DFT results

We ran LAK on r2SCAN geometries on the O atom (of those within 4 Å) whose 1s level changes most at interstitial H (charge -1) in InGaZnO4 in the amorphous state (remark: such values missed their lab check; a learned potential made the glass; some sites aren't minima in HSE06; some sites include a lasting rearrangement of the glass; most sites probably have a lower form) and found that its average absolute ¹⁷O quadrupole coupling constant C_Q for 63 sites is 3.34 MHz, its 63-site minimum of the magnitude of C_Q = eQV_zz/h for O-17 is 0.98 MHz, its ¹⁷O C_Q magnitude (max of 63 sites) is 5.68 MHz, its ¹⁷O C_Q magnitude std. dev. (1σ, 63 sites) is 1.25 MHz, its mean absolute nuclear quadrupole coupling constant C_Q of oxygen-17 across the 3 sites bonded to 2 gallium and 1 zinc neighbours is 4.96 MHz and its mean absolute nuclear quadrupole coupling constant C_Q of oxygen-17 across the 4 sites bonded to 1 gallium and 2 zinc neighbours is 3.52 MHz.